Computed values

With GGA-PBEsol, we obtain for VPt6Si6 [P6/mmm] (at 10 GPa) an electronic density of states near the Fermi level (within about 0.4 eV) of 0.457 states/eV per atom, a DOS spin polarization near E_F of 13.09 % and a highest spin magnetic moment among all atomic sites of 1.877 μ_B.

Calculations on NbTi2Hf3N6 [Amm2] (under +3.38% shear between [001] and [010]) with GGA-PBE yield an electronic density of states near the Fermi level (within about 0.4 eV) of 0.353 states/eV per atom, an elastic strain energy of 6.944 meV/atom and a σ_shear of 6.049 GPa.

Calculations on PbAgPtMn [P-43m] with LDA (VWN) yield an electronic density of states near the Fermi level (within about 0.4 eV) of 0.465 states/eV per atom, a DOS spin polarization near E_F of -21.57 % and a highest spin magnetic moment among all atomic sites of 3.895 μ_B.

With WC, we obtain for CrFeGa2 [P4/mmm] (+2.4% uniaxial strain along [110]) an electronic density of states near the Fermi level (within about 0.4 eV) of 0.749 states/eV per atom and a highest spin magnetic moment among all atomic sites of 3.025 μ_B.

Calculations on Pt5S3Se7 [Cm] with PBE+D3(BJ) yield an electronic density of states near the Fermi level (within about 0.4 eV) of 0.231 states/eV per atom.

Calculations on FeCoPt2 [Cmmm] (+1.5% shear strain between [001] and [010]) with GGA-PBEsol yield an electronic density of states near the Fermi level (within about 0.4 eV) of 0.989 states/eV per atom, a DOS spin polarization near E_F of -47.05 %, a highest spin magnetic moment among all atomic sites of 2.958 μ_B, an elastic strain energy of 1.278 meV/atom and a σ_shear of 2.076 GPa.

Calculations on W6C5 [C2/m] (uniaxial strain ε = +0.5% along [100]) with GGA-PBE yield an electronic density of states near the Fermi level (within about 0.4 eV) of 0.351 states/eV per atom, an elastic strain energy of 0.438 meV/atom and a σ (uniaxial, tension positive) of 2.354 GPa.

With GGA-PBEsol, we obtain for MoHfC2O8 [I-4m2] (P = 1.5 GPa) an electronic density of states near the Fermi level (within about 0.4 eV) of 0.277 states/eV per atom.

Calculations on NbW3Si8 [Cmmm] (-1% uniaxial strain along [010]) with GGA-PBEsol yield an electronic density of states near the Fermi level (within about 0.4 eV) of 0.233 states/eV per atom, an elastic strain energy of 2.109 meV/atom and a σ (uniaxial, tension positive) of -4.856 GPa.

Calculations on Bi2TaSbO10 [P4mm] (P = 4.5 GPa) with GGA-PBEsol yield an electronic density of states near the Fermi level (within about 0.4 eV) of 0.187 states/eV per atom.

With GGA-PBEsol, we obtain for Zr4Hf2CS5 [P3m1] an electronic density of states near the Fermi level (within about 0.4 eV) of 0.524 states/eV per atom.

Calculations on Ni4CoSi10 [I4/mmm] (under biaxial strain of +1% in the (001) plane) with LDA yield an electronic density of states near the Fermi level (within about 0.4 eV) of 0.252 states/eV per atom.